Calculated properties

| compound | case | method | Co 3d character of the excess-electron orbital in the rearranged anion [%] | C 2p character of the excess-electron orbital in the rearranged anion [%] | RMS orbital radius r<sub>rms</sub> of the additional electron in the rearranged negative ion [Å] |
|---|---|---|---|---|---|
| gaseous CoCp(C2Me2)(CO) | name: (2-butyne)(carbonyl)(cyclopentadienyl)cobalt | ωB97M-V//ωB97X-D3(BJ) | 88 | 8 | 1.1 |